Computed values

Formula & Symmetry & Case & Theory & Enthalpy of formation [eV/atom] \\
\hline
NaPtH3 & Pm-3m & - & PBEsol & -0.36 \\
CaY2S3 & P-3m1, #164 & - & r2SCAN & -2.33 \\
RaAuH2 & I4/mcm, #140 & - & r2SCAN+rVV10 & -0.42 \\
RaAcPt2 & R-3m & - & r2SCAN & -0.98 \\
Sc3Zr3ReTe2 & P-62m & - & r2SCAN & -0.64 \\
NbICl4 & I4, #79 & - & r2SCAN+rVV10 & -1.31 \\
LuYRh2 & Fm-3m, #225 & - & PBEsol & -0.86 \\
Pb2YSbO6 & R3 & - & r2SCAN & -2.06 \\
Mg2As2O7 & C2, #5 & without spin polarization & r2SCAN & -2.05 \\
RbIn3Sn & I4mm, #107 & - & r2SCAN & -0.25 \\
LaCoBe2 & R-3m, #166 & - & PBEsol & -0.06 \\
ScZrTc & P4/nmm, #129 & - & r2SCAN+rVV10 & -0.26 \\
HfTaTl5Te & P4/nmm, #129 & - & r2SCAN+rVV10 & -0.17 \\
Hg6(B3O6)(BO3) & R3 & - & r2SCAN & -1.47 \\
Ti3Ga5 & Pmmm & - & r2SCAN & -0.48 \\
CuSi4P3 & R3m, #160 & - & r2SCAN & -0.13 \\